First-principles data

Within r2SCAN+rVV10, the (010) surface of Sb2N5F11 (space group C2/c) is found to have a surface energy σ of 0.2 J/m².
Within r2SCAN, a LaAuO2(10-11) slab (space group P63/mmc) is found to have a surface energy σ of 0.8 J/m².
an Au2TlBi4(100) slab (space group P42/mnm) was studied in r2SCAN+rVV10, where its surface energy σ equals 0.4 J/m².
a cubic double perovskite Ba2YBiO6(100) slab was studied in r2SCAN+rVV10, where its surface energy σ equals 1.2 J/m².
Within r2SCAN+rVV10, the (111) surface of La3PbO (space group Pm-3m) is found to have a surface energy σ of 1.1 J/m².
Within r2SCAN, a TaNb4C4(001) slab (space group I4/m) is found to have a surface energy σ of 1.9 J/m².
The (111) surface of Hf2CoP (space group P21/m) (no spin) was studied in r2SCAN, where its surface energy σ equals 1.8 J/m².
Within r2SCAN, a Ba8Sr7Bi8MgIn8O48(1-21) slab (space group P1) is found to have a surface energy σ of 1.1 J/m².